DFT results

monoclinic Ag$_2$Bi$_2$Pb$_2$S$_3$Se$_3$ (space group Pm, monoclinic); HSE06; computed E$_g$ (direct): 1.617 eV
rhombohedral Co$_7$Ir$_2$Y$_3$ (space group R$\bar{3}$m, rhombohedral); PBEsol (remark: doubtful: the cell is unstable against strain in DFT); elastic modulus C$_{11}$: 145.0 GPa; elastic modulus C$_{12}$: 198.9 GPa; elastic modulus C$_{13}$: 104.7 GPa; elastic modulus C$_{33}$: 282.2 GPa; elastic modulus C$_{44}$: 37.57 GPa
CaF2 (space group Fm-3m), +1% uniaxial strain along [111]; mBJ; computed energy band gap: 10.2 eV [observed: unstrained CaF2 (fluorite, Fm-3m): band gap = 12.0 eV]
orthorhombic GaInO$_3$ (space group Cmc2$_1$, orthorhombic), +1% (010) biaxial strain; rev-vdW-DF2; hole conductivity effective mass (directional harmonic mean): 1.540 m₀; strain energy per atom: 1.773 meV per atom; avg. in-plane stress (+ = tension): 2.315 GPa
orthorhombic BrI$_2$Ti (space group Ama2, orthorhombic), under uniaxial strain of +1% in the [010] direction; M06-SX; maximum site-projected spin moment: 0.954 μB
Cu2MgGeS2Te2 (space group C2); SevenNet-l3i5 (machine-learned potential); lowest zone-center optical phonon frequency (negative if imaginary): 54.83 cm-1
double perovskite GeLa$_2$MgO$_6$, -1% (0001) biaxial strain; HSE06; computed energy band gap: 6.1 eV
trigonal CdO$_6$TeTi (space group P312, trigonal); HSE06; computed energy band gap: 3.7 eV
hexagonal Cu$_3$GeTe$_2$ (space group P6$_3$/mmc, hexagonal), in the Ni$_3$GeTe$_2$ lattice; r2SCAN+rVV10; mean nearest-neighbour distance: 2.503 Å; average distance from the Cu site to the atoms in its nearest-neighbour shell: 2.613 Å
Ti2MnFe (space group Pm-3m); r2SCAN (remark: doubtful); bulk modulus B$_0$: 79 GPa
MnAl2B2 (space group P4/mbm); r2SCAN; net magnetization: 0.4 μB per atom
monoclinic Se$_6$Ti$_2$Zr (space group C2/m, monoclinic), biaxially strained by +2% in the (001) plane, cell otherwise fixed; r2SCAN+D3(BJ); mean nearest-neighbour distance: 2.574 Å; minimum first-shell coordination distance d$_{min}$ of Se: 2.535 Å; maximum distance from Se to its first-shell neighbors: 2.684 Å
trigonal In$_2$LuO$_6$Y (space group P$\bar{3}$m1, trigonal); PBEsol; formation energy per atom: -2.6 eV per atom
trigonal MoN$_2$Ru$_3$ (space group P3m1, trigonal), in the Ta$_3$MoN$_2$ lattice; HSE06; computed energy band gap: 0.0 eV
ZnCuAl4O8 (space group F-43m), at 8 GPa; AM05; density of states N(E) averaged over approximately E$_F$ ± 0.4 eV: 0.256 states/eV per atom; spin polarization ratio near the Fermi energy: -63.94 %; maximum site-projected spin moment: 0.601 μB
triclinic C$_4$H$_6$N$_4$O$_3$S$_2$ (space group P$\bar{1}$, triclinic), pressure: 1 GPa; HISS (remark: doubtful); average electron effective mass: 2.47 m₀